Computed values

[CCSD(T) with measured sublimation enthalpies] the reaction Ni(CO)4(g) → Ni(s) + 4 CO(g): change in enthalpy on reaction, ΔH, at 298 K = 1.86 eV
[ωB97M-V with measured sublimation enthalpies] reaction Ru(dmbd)(CO)3(g) → Ru(s) + dmbd(g) + 3 CO(g), dmbd: 2,3-dimethylbutadiene (remark: this method missed its lab check): change in enthalpy on reaction, ΔH, at 298 K = 1.36 eV
[ωB97M(2) with measured sublimation enthalpies and rev-vdW-DF2's formation energy of the solid] reaction 3 IrF6(g) + 11/2 SiH2Cl2(g) → Ir3Si(s) + 9/2 SiF4(g) + 11 HCl(g) (remark: the same calculation in ωB97M-V missed its lab check): change in enthalpy on reaction, ΔH, at 298 K = -38.19 eV
[ωB97M(2) with measured sublimation enthalpies and rev-vdW-DF2's formation energy of the solid] the reaction IrH(PF3)4(g) + 1/3 Si3H8(g) → IrSi(s) + 4 PF3(g) + 11/6 H2(g) (remark: the same calculation in ωB97M-V missed its lab check): change in enthalpy on reaction, ΔH, at 298 K = 1.45 eV
[ωB97M(2) with measured sublimation enthalpies] reaction MoHCp(CO)3(g) + 5/2 HCHO(g) → Mo(s) + 5/2 C2H2(g) + 11/2 CO(g) + 3 H2(g) (remark: the same calculation in ωB97M-V missed its lab check): change in enthalpy on reaction, ΔH, at 298 K = 6.42 eV
[ωB97M-V with measured sublimation enthalpies and rev-vdW-DF2's formation energy of the solid] reaction Ti(N(CH3)2)3Cp(g) + 8 Al(CH3)2Cl(g) + 9/2 H2(g) → Al3Ti(s) + AlCp(g) + 4 Al(CH3)Cl2(g) + 3 CH3NCH2(g) + 12 CH4(g) (remark: this method missed its lab check): change in enthalpy on reaction, ΔH, at 298 K = -2.09 eV
[CCSD(T) with measured sublimation enthalpies] reaction Rh(CH2CHCH2)(CO)2(g) + 1/2 CH3OH(g) → Rh(s) + CH3CHCH2(g) + 1/2 HCHO(g) + 2 CO(g): change in enthalpy on reaction, ΔH, at 298 K = 0.42 eV
[ωB97M(2) with measured sublimation enthalpies and rev-vdW-DF2's formation energy of the solid] the reaction Sc(acac)3(g) + 6 Al(CH3)3(g) → Al3Sc(s) + 3 Al(acac)(CH3)2(g) + 4 CH3CCH(g) + 10 H2(g), acac: acetylacetonate (remark: the same calculation in ωB97M-V missed its lab check): change in enthalpy on reaction, ΔH, at 298 K = 8.71 eV
[CCSD(T) with measured sublimation enthalpies and rev-vdW-DF2's formation energy of the solid] reaction MoCl₅(g) + 13/12 Si₃H₈(g) → MoSi₂(s) + 5/4 SiCl₄(g) + 13/3 H₂(g), per MoCl₅ consumed: change in enthalpy on reaction, ΔH, at 298 K = -7.20 eV
[ωB97M-V with measured sublimation enthalpies and rev-vdW-DF2's formation energy of the solid] the reaction Ru(CO)5(g) + 3 [AlH(CH3)2]2(g) → RuAl6(s) + 5 CO(g) + 6 CH3(g) + 6 CH4(g) (remark: this method missed its lab check): change in enthalpy on reaction, ΔH, at 298 K = 8.46 eV
[ωB97M-V with measured sublimation enthalpies and rev-vdW-DF2's formation energy of the solid] reaction CoCp(CO)2(g) + 2 SiH4(g) → CoSi2(s) + CpH(g) + 2 CO(g) + 7/2 H2(g) (remark: this method missed its lab check): change in enthalpy on reaction, ΔH, at 298 K = -1.83 eV
[ωB97M(2) with measured sublimation enthalpies] reaction Ir(C2H4)2Cp(g) + 37/2 O3(g) → Ir(s) + C2H4(g) + 7 CO2(g) + 37/2 O2(g) + 9/2 H2O(g) (remark: the same calculation in ωB97M-V missed its lab check): change in enthalpy on reaction, ΔH, at 298 K = -74.47 eV
[ωB97M-V with measured sublimation enthalpies and rev-vdW-DF2's formation energy of the solid] reaction Rh(CH2CHCH2)3(g) + AlCl3(g) + 3 H2(g) → RhAl(s) + 3 CH3CHCH2(g) + 3 HCl(g) (remark: this method missed its lab check): change in enthalpy on reaction, ΔH, at 298 K = -1.53 eV
[ωB97M(2) with measured sublimation enthalpies and rev-vdW-DF2's formation energy of the solid] reaction Ta(N(CH3)2)5(g) + 3 AlH3(N(CH3)3)(g) → Al3Ta(s) + 3 N(CH3)3(g) + 5 CH3NCH2(g) + 7 H2(g) (remark: the same calculation in ωB97M-V missed its lab check): change in enthalpy on reaction, ΔH, at 298 K = 5.97 eV
[ωB97M(2) with measured sublimation enthalpies and rev-vdW-DF2's formation energy of the solid] reaction TiBr4(g) + 7/3 Al(CH3)3(g) + 7/2 H2(g) → TiAl(s) + 4/3 AlBr3(g) + 7 CH4(g) (remark: the same calculation in ωB97M-V missed its lab check): change in enthalpy on reaction, ΔH, at 298 K = -4.69 eV
[ωB97M(2) with measured sublimation enthalpies and rev-vdW-DF2's formation energy of the solid] the reaction CoCp(CO)2(g) + 2 Al(C2H5)3(g) → CoAl(s) + Al(C2H5)2Cp(g) + 2 C2H4(g) + 2 C2H6(g) + 2 CO(g) (remark: the same calculation in ωB97M-V missed its lab check): change in enthalpy on reaction, ΔH, at 298 K = 1.72 eV